First-principles data

Cd$_5$Cu in P-3m1; r2SCAN; resistivity times mean free path, ρλ (along c): 12.94 10⁻¹⁶ Ω m²
PtPdNi$_2$Si$_2$ in P4mm, +1.6% uniaxial strain along [001]; r2SCAN; resistivity times mean free path, ρλ (along c): 33.89 10⁻¹⁶ Ω m²; energy relative to the unstrained cell: 2.693 meV/atom; uniaxial stress, positive in tension: 4.134 GPa
SrPtAs in P63/mmc; r2SCAN; resistivity times mean free path, ρλ (along c): 94.74 10⁻¹⁶ Ω m²
PdNiAgIn$_2$ in P3m1, at 4 GPa; r2SCAN; resistivity times mean free path, ρλ (along c): 9.431 10⁻¹⁶ Ω m²
La$_2$PtCuP$_2$ in P-6m2; r2SCAN; resistivity times mean free path, ρλ (along c): 34.47 10⁻¹⁶ Ω m²
Y3InN in Pm-3m, +2.25% biaxial strain in the (001) plane; PBEsol; resistivity times mean free path, ρλ (along c): 24.58 10⁻¹⁶ Ω m²; energy relative to the unstrained cell: 13.85 meV/atom; mean in-plane stress, positive in tension: 4.332 GPa
AgCu$_5$ in R32; r2SCAN; resistivity times mean free path, ρλ (along c): 8.680 10⁻¹⁶ Ω m²
Zn2GaAl2 in I4/mmm; PBEsol; resistivity times mean free path, ρλ (along c): 15.49 10⁻¹⁶ Ω m²
CaAuGe in P63/mmc, on the lattice of CaPtGe; PBEsol; resistivity times mean free path, ρλ (along c): 8.300 10⁻¹⁶ Ω m²
IrCuIn$_4$ in P4/mmm; r2SCAN; resistivity times mean free path, ρλ (along c): 11.19 10⁻¹⁶ Ω m²
LuNiZn$_4$ in P-6m2; r2SCAN; resistivity times mean free path, ρλ (along c): 10.41 10⁻¹⁶ Ω m²
Sc$_2$MoAl$_3$ in R-3m; r2SCAN; resistivity times mean free path, ρλ (along c): 15.10 10⁻¹⁶ Ω m²
RuNiCuAl$_3$ in P4mm; r2SCAN; resistivity times mean free path, ρλ (along c): 14.02 10⁻¹⁶ Ω m²
LaSb$_2$B$_2$N in I4/mmm; r2SCAN; resistivity times mean free path, ρλ (along c): 52.68 10⁻¹⁶ Ω m²
HfAgSi in P-6m2; r2SCAN; resistivity times mean free path, ρλ (along c): 13.06 10⁻¹⁶ Ω m²
YAgAs in P6$_3$/mmc, on the lattice of YPdAs; PBEsol; resistivity times mean free path, ρλ (along c): 10.02 10⁻¹⁶ Ω m²
V$_2$Ag$_2$C in R-3m; r2SCAN; resistivity times mean free path, ρλ (along c): 15.54 10⁻¹⁶ Ω m²
TiWAl in P6$_3$/mmc; r2SCAN; resistivity times mean free path, ρλ (along c): 19.46 10⁻¹⁶ Ω m²
TiCuAl in P4/nmm; PBEsol; resistivity times mean free path, ρλ (along c): 19.43 10⁻¹⁶ Ω m²; Poisson's ratio (Hill average): 0.299; longitudinal speed of sound in a polycrystal: 6.246 km/s; transverse speed of sound in a polycrystal: 3.341 km/s; elastic Debye temperature: 458.5 K
LaCuGa$_2$Al in I-4m2; r2SCAN; resistivity times mean free path, ρλ (along c): 23.76 10⁻¹⁶ Ω m²
PdAuAgSn$_2$ in P3m1; PBEsol; resistivity times mean free path, ρλ (along c): 20.48 10⁻¹⁶ Ω m²
PdNiAgSn in I-4m2; PBEsol; resistivity times mean free path, ρλ (along c): 7.775 10⁻¹⁶ Ω m²
CdGa in P-6m2; WC; resistivity times mean free path, ρλ (along c): 9.148 10⁻¹⁶ Ω m²
Ru$_2$CuAl$_3$ in P4/mmm; r2SCAN; resistivity times mean free path, ρλ (along c): 23.01 10⁻¹⁶ Ω m²